First-principles data

When AuCrS2 (P2/c, #13) is calculated with PET-OMat-S (machine-learned potential) (remark: not the ground state), the shear modulus (Hill average) is 32.38 GPa, the Young's modulus (Hill average) is 85.46 GPa, the Poisson's ratio (Hill average) is 0.320, the longitudinal speed of sound in a polycrystal is 4.214 km/s, the transverse speed of sound in a polycrystal is 2.170 km/s and the elastic Debye temperature is 271.6 K.
We ran DFT-HSE06 on VPt3 (P63/mmc, #194) (remark: doubtful: the run may have ended in a false, metastable or unconverged electronic or spin state) and found that its shear modulus (Hill average) is 57.04 GPa, its Young's modulus (Hill average) is 157.1 GPa and its energy relative to the Pm-3m structure is 127.9 meV/atom.
We ran PET-OMAD-S (machine-learned potential) on SnCd5SeTe5 (Cm) and found that its shear modulus (Hill average) is 22.82 GPa, its Young's modulus (Hill average) is 59.58 GPa, its Poisson's ratio (Hill average) is 0.306, its longitudinal speed of sound in a polycrystal is 3.357 km/s, its transverse speed of sound in a polycrystal is 1.776 km/s and its elastic Debye temperature is 197.7 K.
We ran DFT-PBEsol on SrAgAs (Immm, #71) and found that its shear modulus (Hill average) is 30.81 GPa, its Young's modulus (Hill average) is 77.67 GPa, its energy relative to the P-6m2 structure is 91.70 meV/atom, its Poisson's ratio (Hill average) is 0.261, its longitudinal speed of sound in a polycrystal is 3.939 km/s and its transverse speed of sound in a polycrystal is 2.241 km/s.